Simulation summary

Fe8Co2Ge [P-1] / DFT (r2SCAN) / shear modulus: 90 GPa / Young's modulus: 231 GPa